DFT results

formula, space group, system, theory, CBM depth below vacuum [eV], expt.
GaAl2As3, Imm2, "(100) surface, 8.0 Å film", PW91, 4.03, -
titania(B), -, "(110) slab, thickness t = 7.2 Å", GGA-PBE, 4.47, "TiO2 (phase not stated): electron affinity = 4.8 eV (single crystal, (110) face, derived from measured work function minus bulk Fermi level depth, UPS and conductivity)"
zinc-blende cadmium telluride, -, "(110) slab, thickness t = 11.3 Å", DFT-LDA, 4.12, "CdTe (zinc blende, F-43m): electron affinity = 4.28 eV (300 K)"
ScSb3Te6, -, sheet, GGA-PBE, 4.42, -